| Compound | Space group | Case | Functional | Remark | Result |
|---|---|---|---|---|---|
| interstitial Cl atom beneath the Mo3Si(110) surface with Si termination | - | 1.5 Cl atoms/nm², most stable site 2.15 to 4.3 Å deep | rev-vdW-DF2 | - | maximum host-atom displacement Δr_max 0.99 angstrom; host-lattice distortion energy E_dist 4.12 eV |
| clean anatase TiO2(101) surface | - | O atom (bonded to C) of intact adsorbed CoCp(CO)2, coverage 0.86 per nm² | r²SCAN ΔSCF on r²SCAN+rVV10 geometries | its lab check passed, but had no case like this | O 1s core-level binding energy (CLBE, from the surface's pre-adsorption vacuum level, aligned to one measured peak) 538.88 eV; O 1s CLS relative to the substrate component 3.30 eV; initial-state contribution to the O 1s core-level shift relative to the substrate peak 1.79 eV; O 1s XPS shift due to final-state effects, measured from the substrate's own peak 1.51 eV |
| As dangling bond (backed by two Ga) with O in place of the As near the interface of Al2O3 on As-terminated GaAs(001) | - | 0.7 Å into the GaAs from interface 1, the upper As-terminated (001) face of GaAs against Al2O3 | HISS | one site in one model; one charge is only metastable; the defect moves or rebonds away from this site; the carrier is trapped on other atoms nearby; its depth differs with its charge; the same calculation in HSE06 missed its lab check | ε(+2/+1) − E_VBM, GaAs -0.90 eV |
| 4H-SiC(0001), with one OH on each top Si atom | - | ordered monolayer of the silanetriol C12H25F3O3Si (O-H* + R-Si(OH)3 → O-Si(OH)2R* + H2O, R = 12,12,12-trifluorododecyl), 4.07 molecules per nm², 1 per cell | rev-vdW-DF2 | not checked against measurements; on the hexagonally stacked one of this polytype's two terraces; the silanes aren't cross-linked | monolayer formation energy per molecule from the uncoated substrate and the vapor (negative values favorable) -1.34 eV; area-normalised energy of reaction between the uncoated substrate and the vapour (negative when exothermic) -5.4 eV/nm² |
| dimerized Ge(100) (2×1) fully covered by OH/H pairs, one per dimer, with the OH groups in line along one side of the row | - | Sn atom (in C6H18N3Sn; bonded to 3 N, and to O of the surface) of the adsorbed product of the step O-H* + Sn(NMe2)4 → O-Sn(NMe2)3* + HNMe2, coverage 0.78 per nm² | r²SCAN on r²SCAN+rVV10 geometries | the product may have lower forms; less sure, as electrons probably drifted into a level that the hole pulls down | Bader charge of Sn with the core hole (hole charge included) 2.38 e; ΔN_Bader of the adsorbate (core-hole state minus ground state, overestimates charge transfer) 0.25 |
| alpha-quartz GeO2 | - | Mg_Ge, charge -1, spin 1/2, about C2 symmetry, nucleus: Ge with 4 O at 1.74 to 1.76 Å, 1.74 Å from the atom with the most spin, mean of 2 alike | DD-PBE0 on HSE06 geometries | - | germanium-73 quadrupole coupling constant (QCC) 19.7 MHz; Voronoi spin population of the atom -0.006 electrons |
| zincblende GaAs | F-43m | Cl_As, net spin 0 μB at charge +2 and 1 μB at charge +1 | r2SCAN | one charge is never the lowest (negative U); one charge would lose its carrier to a band; from an extrapolated curve; such values missed their lab check | lattice relaxation energy in charge state +1, starting from the relaxed structure of charge state +2 0.14 eV; SHR in charge state +1, from the geometry of charge state +2 12 |
| excess In atom in non-crystalline LaAlO3 | - | mean over cells' lowest sites | r²SCAN+rVV10 on r²SCAN geometries | not checked against measurements; a learned potential made the glass; charge or spin leaves the guest in some cells | donor level (+/0) above Ev 3.49 eV |